formula & symmetry & theory & bulk modulus K [GPa] \\
\hline
HfMoO4 & P21 & PET-OMat-S (machine-learned potential) & 215 \\